First-principles data

## a-InGaZnO4 (low density, 4.75 g/cc), Zn atom (neighbours O at 1.89, 1.96, 1.96 and 2.07 Å; nearest metal Ga at 2.99 Å; 5.54 Å from the defect) at an O vacancy holding one H (charge 0; as H on metal; the missing O was bonded to 2 In and 1 Zn; nearest metals Zn at 1.7 Å, In at 2.3 Å, In at 2.4 Å, Ga at 3.2 Å and Ga at 3.7 Å)
LAK on r²SCAN geometries results
remark: not checked against measurements; a learned potential made the glass; the isotropic part lacks core polarization; this form is never the stable one in HSE06
a_iso(⁶⁷Zn): 11.0 MHz
smallest-magnitude principal value of the ⁶⁷Zn hyperfine tensor: 9.9 MHz
⁶⁷Zn HFC tensor principal value of intermediate magnitude: 10.3 MHz
⁶⁷Zn hyperfine principal value (largest in magnitude): 12.9 MHz